Computed values

| formula | system | theory | remark | net Ir growth per cycle (300 °C) [atoms/nm²] | net Ir growth per cycle (400 °C) [atoms/nm²] |
|---|---|---|---|---|---|
| thermal ALD of Ir on Ir(111) from IrCl3, then B2H6 | doses: 10 Pa for 2 s then 100 Pa for 10 s, with 5 s purges | a mean-field microkinetic model on rev-vdW-DF2 (worse than guessing on published processes) | this model missed its lab check; saturation is unsure, as dense layers rebuild the surface; unlimited, CVD-like growth from an endless supply of gas; growth may be false, as a reactant would probably just condense | 47 | 1700 |